Compound  Symmetry  Method  Inverse range of the screening [Å⁻¹]
LaYO2(O2)  Cm  a fit to the RPA's screening (on r2SCAN's bands)  1.43
ordered ZnSe0.75S0.25  I-42m  a fit to the RPA's screening (on r2SCAN's bands)  1.23
Mg2HgSe3  Cmc2_1  a fit to the RPA's screening (on r2SCAN's bands)  1.14
Bi12SiO20  I23  a fit to the RPA's screening (on r2SCAN's bands)  1.30